r2SCAN ΔSCF on r2SCAN+rVV10 geometries gives a C atom (bonded to 3 H and Hf, and to 2 Ru of the surface) of intact adsorbed HfCp2Me2 on bare Ru(0001) (coverage 0.99 per nm²) (remark: not checked against measurements; partly dissociated, with a bond stretched by over 18%) a core-level C 1s binding-energy shift (relative to C bonded to 3 H and Hf in gaseous HfCp2Me2, after adding the adsorbate-free surface's work function) of 1.33 eV, an initial-state part of the C 1s shift (relative to C bonded to 3 H and Hf in gaseous HfCp2Me2, after adding the adsorbate-free surface's work function) of 4.07 eV and a final-state (screening) part of the C 1s shift (relative to C bonded to 3 H and Hf in gaseous HfCp2Me2, after adding the adsorbate-free surface's work function) of -2.74 eV. r2SCAN+rVV10 gives the etch step *Al + *OH + HCl(g) → *Al-Cl + H2O(g) (HCl turning OH into H2O) on AlN(0001), with OH on three in four of the top Al atoms and H2O on the rest (1.00 nm² cell) (remark: not checked against measurements; a higher saddle may lie on the way; other bonds change too; the polar slab has an unscreened field; the saddle covers only a later part of the step; the saddle covers only part of the step; the saddle may be that of another motion; the surface is metastable, as it has a lower form) an E_a,rev (from adsorbed products) of 0.19 eV.